Calculated properties

Calculations on orthorhombic Ga<sub>3</sub>InN<sub>4</sub> in Amm2 with PBE yield a volume of 13 Å³ per atom.
With r2SCAN, we obtain for trigonal Mo<sub>2</sub>W<sub>2</sub>TaC<sub>5</sub> in P3m1 a volume of 11 Å³ per atom.